DFT results

With scalar-relativistic r²SCAN, we obtain for an isolated neutral Na–Kr atom pair (most stable electronic state found) an energy of the next electron configuration found above the lowest (0.25 Å apart) of 0.97 eV, an energy of the next electron configuration found above the lowest (0.3 Å apart) of 0.19 eV, an energy of the next electron configuration found above the lowest (0.35 Å apart) of 0.99 eV, an energy of the next electron configuration found above the lowest (0.6 Å apart) of 0.74 eV, an energy of the next electron configuration found above the lowest (0.7 Å apart) of 0.27 eV and an energy of the next electron configuration found above the lowest (0.8 Å apart) of 0.75 eV.
With DFT (r2SCAN), we obtain for the Σ9 (221)[1-10] symmetric tilt grain boundary in diamond-cubic C a shortest C-C distance of 1.49 Å.
With DFT (r2SCAN), we obtain for a Ga atom (bonded to 4 O at 1.78 to 1.90 Å) in amorphous oxide of In and Ga in the atomic ratio 3:1 (quenched, defect-free, sample ID 4) (remark: such values missed their lab check; a learned potential made the glass) a quadrupole coupling C_Q of ⁷¹Ga of -18.5 MHz and a field-gradient asymmetry η of 0.66.
Calculations on gaseous V(NH2) (name: amidovanadium) with ωB97M-V without VV10//ωB97X-D3(BJ) (remark: not checked against measurements) yield a mean static electronic polarizability of 13.6 Å³.